{"formula": "perovskite SrHfO3", "case": "(001) film at -2% biaxial strain, space group P21/m", "xc": "r²SCAN+rVV10", "remark": "not checked against measurements", "Hf effective coordination number": 6, "largest Hf displacement magnitude u_max from ideal positions [Å]": 0.00, "largest O displacement magnitude u_max from ideal positions [Å]": 0.47}
{"formula": "N-doped Pca2₁ HfO2 with N substituting on 3.12% of the anion sublattice and compensating O vacancies on 1.56% of O sites", "case": "(111) epilayer, biaxial strain ε∥ = -2%, cell contents Hf32O61N2", "xc": "r²SCAN+rVV10", "effective coordination number of hafnium": 6.7, "mean bond length of hafnium atoms [Å]": 2.118, "effective coordination number of oxygen": 3.4, "mean bond length of oxygen atoms [Å]": 2.117, "effective coordination number of nitrogen": 3.9, "mean bond length of nitrogen atoms [Å]": 2.111}
{"formula": "P21/c-HfO2", "case": "εxx = εyy = +2% referred to the polar phase's (011) plane, this phase's own lowest-energy orientation", "xc": "r²SCAN+rVV10", "effective coordination number of hafnium": 6.7, "mean bond length of hafnium atoms [Å]": 2.123, "effective coordination number of oxygen": 3.4, "mean bond length of oxygen atoms [Å]": 2.120}
{"formula": "Ruddlesden-Popper Ba2HfO4", "case": "stress-free, space group I4/mmm", "xc": "r²SCAN+rVV10", "remark": "not checked against measurements", "Hf effective coordination number": 6, "largest Hf displacement magnitude u_max from ideal positions [Å]": 0.00, "largest O displacement magnitude u_max from ideal positions [Å]": 0.02}
{"formula": "m-Hf0.25Zr0.75O2 (space group P21/c) with uncompensated oxygen vacancies at 6.25% of oxygen sites", "case": "fully relaxed, single Zr24Hf8O60 SQS", "xc": "r²SCAN+rVV10", "effective coordination number of hafnium": 6.8, "mean bond length of hafnium atoms [Å]": 2.129, "effective coordination number of zirconium": 6.2, "mean bond length of zirconium atoms [Å]": 2.136, "effective coordination number of oxygen": 3.4, "mean bond length of oxygen atoms [Å]": 2.135}
{"formula": "4-formula-unit SrTiO3 perovskite supercell with 1 Hf substituted for Ti", "case": "epitaxial (110) film, -2% in-plane biaxial strain, P1 symmetry", "xc": "r²SCAN+rVV10", "remark": "not checked against measurements; for one orientation of the dopants", "Hf effective coordination number": 6, "largest Hf displacement magnitude u_max from ideal positions [Å]": 0.02, "avg. bond distance for Ti [Å]": 1.941, "smallest nearest-neighbor distance around Ti [Å]": 1.886, "Ti effective coordination number": 5.8, "largest Ti displacement magnitude u_max from ideal positions [Å]": 0.10}
{"formula": "antipolar orthorhombic Pbca HfO2 with 4.69% uncompensated O vacancies on the O sites", "case": "no external stress, supercell composition Hf32O61", "xc": "r²SCAN+rVV10", "effective coordination number of hafnium": 6.5, "mean bond length of hafnium atoms [Å]": 2.129, "effective coordination number of oxygen": 3.4, "mean bond length of oxygen atoms [Å]": 2.127}
{"formula": "RP-structured Sr3Hf2O7", "case": "(001) epitaxial film at a biaxial misfit strain of -2%, C2/c phase", "xc": "r²SCAN+rVV10", "remark": "not checked against measurements", "Hf effective coordination number": 6, "largest Hf displacement magnitude u_max from ideal positions [Å]": 0.05, "largest O displacement magnitude u_max from ideal positions [Å]": 0.46}
{"formula": "tetragonal-phase Hf0.5Zr0.5O2 with space group P42/nmc", "case": "film constrained in plane to the (011) net of the polar phase, biaxially strained by -1%, own lowest-energy orientation, alloy modeled by one Hf16Zr16O64 SQS", "xc": "r²SCAN+rVV10", "effective coordination number of hafnium": 6.6, "mean bond length of hafnium atoms [Å]": 2.138, "effective coordination number of zirconium": 6.7, "mean bond length of zirconium atoms [Å]": 2.151, "effective coordination number of oxygen": 3.3, "mean bond length of oxygen atoms [Å]": 2.144}
{"formula": "SrHfO3 (perovskite, 8 f.u.) with Nb-for-Hf substitution (×2) and Sr vacancy (×1)", "case": "most favorable arrangement found, P1 symmetry, no external stress", "xc": "r²SCAN+rVV10", "remark": "not checked against measurements", "Hf effective coordination number": 6, "largest Hf displacement magnitude u_max from ideal positions [Å]": 0.06, "avg. bond distance for Nb [Å]": 1.992, "smallest nearest-neighbor distance around Nb [Å]": 1.944, "Nb effective coordination number": 6, "largest Nb displacement magnitude u_max from ideal positions [Å]": 0.04}
{"formula": "t-phase (P42/nmc) Hf0.5Zr0.5O2 with an uncompensated O-vacancy concentration of 3.12% of O sites", "case": "fully relaxed, single Hf16Zr16O62 SQS", "xc": "r²SCAN+rVV10", "effective coordination number of hafnium": 6.5, "mean bond length of hafnium atoms [Å]": 2.136, "effective coordination number of zirconium": 6.4, "mean bond length of zirconium atoms [Å]": 2.158, "effective coordination number of oxygen": 3.3, "mean bond length of oxygen atoms [Å]": 2.146}